Computed values

[r2SCAN shifted to the HSE06 gap] PbMgO3 [R3c, no. 161]: refractive index at 589 nm (across c) = 2.52, refractive index at 589 nm (along c) = 2.37
[r2SCAN+rVV10 shifted to the HSE06 gap] AgSnAsTe3 [P21/m, no. 11]: refractive index at 589 nm (along b) = 4.49, refractive index at 589 nm (along a) = 3.91, refractive index at 589 nm (perpendicular to the ab plane) = 4.76
[r2SCAN+rVV10 shifted to the HSE06 gap] CsYCdS3 [Cmcm]: refractive index at 589 nm (along a) = 2.28, refractive index at 589 nm (along b) = 2.19, refractive index at 589 nm (along c) = 2.31
[r2SCAN shifted to the HSE06 gap] KBaPaO4 [I4mm, no. 107]: refractive index at 589 nm (across c) = 1.84, refractive index at 589 nm (along c) = 1.91
[r2SCAN+rVV10 shifted to the HSE06 gap] PbAtBr2 [C2/m, no. 12]: refractive index at 589 nm (along b) = 2.16, refractive index at 589 nm (at 26° from a) = 2.23, refractive index at 589 nm (at 47° from c) = 2.98
[r2SCAN+rVV10 shifted to the HSE06 gap] CsGaSe3 [P21/c, no. 14]: refractive index at 589 nm (at 13° from a) = 2.23, refractive index at 589 nm (along b) = 2.33, refractive index at 589 nm (at 29° from c) = 2.48
[r2SCAN+rVV10 shifted to the HSE06 gap] La7MnCl12 [R-3, no. 148]: refractive index at 589 nm (across c) = 2.16, refractive index at 589 nm (along c) = 2.52
[r2SCAN+rVV10 shifted to the HSE06 gap] LiYI4 [C2/m, no. 12]: refractive index at 589 nm (along a) = 2.11, refractive index at 589 nm (along b) = 2.15, refractive index at 589 nm (perpendicular to the ab plane) = 2.20
[r2SCAN shifted to the HSE06 gap] Na2RuOsO6 [P21/c, no. 14]: refractive index at 589 nm (along b) = 1.69, refractive index at 589 nm (at 11° from a) = 1.58, refractive index at 589 nm (at 25° from c) = 1.64
[r2SCAN+U+rVV10 shifted to the HSE06 gap] RbTlCo2Br8 [P-1, no. 2]: refractive index at 589 nm (at 47° from b) = 1.94, refractive index at 589 nm (at 32° from a) = 2.29, refractive index at 589 nm (at 37° from c) = 2.57
[r2SCAN+rVV10 shifted to the HSE06 gap] FrSnSb [P63mc, no. 186]: refractive index at 589 nm (across c) = 4.01, refractive index at 589 nm (along c) = 3.11
[r2SCAN+U shifted to the HSE06 gap] NaCeIn2Cl6 [C2/m]: refractive index at 589 nm (along b) = 1.81, refractive index at 589 nm (along a) = 1.81, refractive index at 589 nm (perpendicular to the ab plane) = 1.83